Simulation summary

Crystal, Space group, Functional, Lowest optical-branch frequency at the BZ center (negative for an imaginary mode) [cm⁻¹], one-third of the trace of the high-frequency dielectric tensor, Long-wavelength index of refraction (isotropic average), Extraordinary minus ordinary refractive index
Rb5AuI4, I4/mmm, r2SCAN, 13.73, 2.796, 1.672, -0.006